DFT results

Formula & Symmetry & System & Functional & Remark & Result \\
\hline
gallium aluminum antimonide (GaAlSb$_2$) & Cm, monoclinic & +3.38% shear deformation between [100] and [010] & r²SCAN & - & mean distance to the nearest neighbour 2.799 Å; shortest distance from Sb to its first shell of neighbours 2.784 Å; longest distance from Sb to its first shell of neighbours 3.486 Å \\
AsBrNa$_4$ & No. 139 & -3% biaxial strain in the (001) plane, other dimensions held & GGA-PBE & - & mean distance to the nearest neighbour 3.008 Å; shortest distance from As to its first shell of neighbours 3.008 Å; longest distance from As to its first shell of neighbours 3.008 Å \\
CdSn$_4$S$_2$Te$_3$ & I4mm, tetragonal & lattice parameters set to PbSn$_4$S$_2$Te$_3$ values & r²SCAN & - & mean distance to the nearest neighbour 2.862 Å; mean distance from the Cd site to its 5 nearest neighbours 3.068 Å \\
CsCl-type caesium auride & Pm$\bar{3}$m, cubic & +2% axial strain along [110] at fixed cross-section & GGA-PBE & - & mean distance to the nearest neighbour 3.786 Å; shortest distance from Cs to its first shell of neighbours 3.786 Å; longest distance from Cs to its first shell of neighbours 3.837 Å \\
BFO & R3c, rhombohedral & +1% equibiaxial strain in (0001), other strain components zero & GGA-PBEsol & not the ground state & mean distance to the nearest neighbour 2.040 Å; shortest distance from Bi to its first shell of neighbours 2.365 Å; longest distance from Bi to its first shell of neighbours 2.451 Å \\
ruthenium cobalt nickel silicide (RuCoNiSi$_6$) & Imm2, orthorhombic & +1% equibiaxial strain in (001), other strain components zero & GGA-PBE & - & mean distance to the nearest neighbour 2.353 Å; shortest distance from Si to its first shell of neighbours 2.332 Å; longest distance from Si to its first shell of neighbours 2.971 Å \\
Ti$_2$GeSi$_3$ & C222, orthorhombic & +1.5% axial strain along [001] at fixed cross-section & r²SCAN & - & mean distance to the nearest neighbour 2.560 Å; shortest distance from Ti to its first shell of neighbours 2.572 Å; longest distance from Ti to its first shell of neighbours 2.814 Å \\
Fe-Co-Ni compound Fe$_7$Co$_4$Ni$_3$ & P4/mmm, tetragonal & +2% axial strain along [001] at fixed cross-section & GGA-PBE & - & mean distance to the nearest neighbour 2.489 Å; shortest distance from Co to its first shell of neighbours 2.450 Å; longest distance from Co to its first shell of neighbours 3.130 Å \\
Pb2HfSnO6 & Pmm2 & +2% biaxial strain in the (010) plane, other dimensions held & r²SCAN & - & mean distance to the nearest neighbour 2.121 Å; shortest distance from Hf to its first shell of neighbours 2.028 Å; longest distance from Hf to its first shell of neighbours 2.156 Å \\
platinum nickel silicide (PtNiSi$_2$) & Pmn2$_1$, orthorhombic & -3% equibiaxial strain in (001), other strain components zero & GGA-PBE & - & mean distance to the nearest neighbour 2.330 Å; shortest distance from Pt to its first shell of neighbours 2.327 Å; longest distance from Pt to its first shell of neighbours 2.787 Å \\
Hf$_2$Zr$_2$Si$_3$Ge & Pm, monoclinic & +2.4% equibiaxial strain in (001), other strain components zero & GGA-PBEsol & - & mean distance to the nearest neighbour 2.631 Å; shortest distance from Zr to its first shell of neighbours 2.725 Å; longest distance from Zr to its first shell of neighbours 3.010 Å \\
chromium trifluoride & R$\bar{3}$c, rhombohedral & +3.6% equibiaxial strain in (0001), other strain components zero & GGA-PBEsol & - & mean distance to the nearest neighbour 1.915 Å; shortest distance from F to its first shell of neighbours 1.915 Å; longest distance from F to its first shell of neighbours 1.915 Å \\
zirconium(IV) chloride & P2/c, monoclinic & -4.5% axial strain along [010] at fixed cross-section & PBE+D3(BJ) & - & mean distance to the nearest neighbour 2.394 Å; shortest distance from Zr to its first shell of neighbours 2.323 Å; longest distance from Zr to its first shell of neighbours 2.660 Å \\
W-Nb compound W$_3$Nb$_4$ & R3m, rhombohedral & lattice parameters set to W$_3$Mo$_4$ values & GGA-PBEsol & - & mean distance to the nearest neighbour 2.676 Å; mean distance from the Nb site to its 12 nearest neighbours 2.843 Å \\
GeBiSbSe$_4$ & - & nanosheet & GGA-PBEsol & - & mean distance to the nearest neighbour 2.780 Å; height between the outermost atoms 10.36 Å; lattice constant a 3.993 Å; mean distance from the Se site to its first shell of neighbours 2.889 Å \\
titania & Pnma, orthorhombic & +1.5% shear deformation between [100] and [010] & GGA-PBEsol & - & mean distance to the nearest neighbour 1.824 Å; shortest distance from Ti to its first shell of neighbours 1.770 Å; longest distance from Ti to its first shell of neighbours 1.981 Å \\
Pt$_4$GeSi$_3$ & Cm, monoclinic & +6.75% shear deformation between [100] and [001] & GGA-PBEsol & - & mean distance to the nearest neighbour 2.418 Å; shortest distance from Ge to its first shell of neighbours 2.407 Å; longest distance from Ge to its first shell of neighbours 2.925 Å \\
nitrate of potash & R3m, rhombohedral & +3% axial strain along [1$\bar{1}$00] at fixed cross-section & GGA-PBE & - & mean distance to the nearest neighbour 1.588 Å; shortest distance from N to its first shell of neighbours 1.270 Å; longest distance from N to its first shell of neighbours 1.272 Å \\
TaRuP2 & Pmm2 & on the lattice of TaNbP2 & GGA-PBEsol & - & mean distance to the nearest neighbour 2.500 Å; mean distance from the Ru site to its 6 nearest neighbours 2.481 Å \\
IrCu & P4/mmm & on the lattice of AlCu & GGA-PBE & - & mean distance to the nearest neighbour 2.611 Å; mean distance from the Ir site to its 12 nearest neighbours 2.695 Å \\
Ta-Nb-W compound Ta$_2$NbW$_3$ & Cmmm, orthorhombic & +2% equibiaxial strain in (001), other strain components zero & r²SCAN & - & mean distance to the nearest neighbour 2.798 Å; shortest distance from Ta to its first shell of neighbours 2.795 Å; longest distance from Ta to its first shell of neighbours 2.864 Å \\
calcium cadmium chloride (CaCdCl$_4$) & - & nanosheet, +3% in-plane uniaxial strain perpendicular to the shortest lattice vector, other dimensions fixed & GGA-PBE & - & mean distance to the nearest neighbour 2.704 Å; height between the outermost atoms 2.824 Å; shortest distance from Cl to its first shell of neighbours 2.688 Å; longest distance from Cl to its first shell of neighbours 2.812 Å \\
scandium indium oxide (ScInO$_3$) & R3c, rhombohedral & lattice parameters set to ScBiO$_3$ values & r²SCAN & - & mean distance to the nearest neighbour 2.194 Å; mean distance from the In site to its 6 nearest neighbours 2.287 Å \\
lanthanum gold oxide (LaAuO$_2$) & R$\bar{3}$m, rhombohedral & - & GGA-PBEsol & doubtful & mean distance to the nearest neighbour 2.115 Å; lattice constant c 17.83 Å; mean distance from the Au site to its 2 nearest neighbours 2.013 Å \\